{"formula": "TiO", "case": "(11-20) film, about 8 Å thick", "xc": "rVV10", "E_vac − EF [eV]": 4.1}